Computed values

Task: estimate the harmonic transition-state theory on r2SCAN+rVV10//rev-vdW-DF2 result for the reaction MoF2* + H* → MoF* + HF* on the Mo(110) surface (remark: the same calculation in rev-vdW-DF2 missed its lab check on barriers; a lower path, on which other bonds change too, may exist).
Answer: log10 of the forward rate constant in s⁻¹ at 200 °C, per site at unit coverages -12.5, log10 of the forward rate constant in s⁻¹ at 300 °C, per site at unit coverages -7.8, log10 of the forward rate constant in s⁻¹ at 400 °C, per site at unit coverages -4.5 and log10(k_rev/s⁻¹) at 300 °C, per site at unit coverages 8.9

Q: What does harmonic transition-state theory on optB88-vdW//rev-vdW-DF2 give for the reaction Ru(EtCp)(dmpd)* + O* → Ru(cyclo[C(CHCH3)CHCHCHCH])(dmpd)* + OH* on Ru(10-11) (dmpd: 2,4-dimethylpentadienyl) (remark: the same calculation in rev-vdW-DF2 missed its lab check on barriers)?
A: The log10 of the forward rate constant in s⁻¹ at 200 °C, per site at unit coverages is -1.9, the log10 of the forward rate constant in s⁻¹ at 300 °C, per site at unit coverages is 0.8 and the log10 of the forward rate constant in s⁻¹ at 400 °C, per site at unit coverages is 2.7.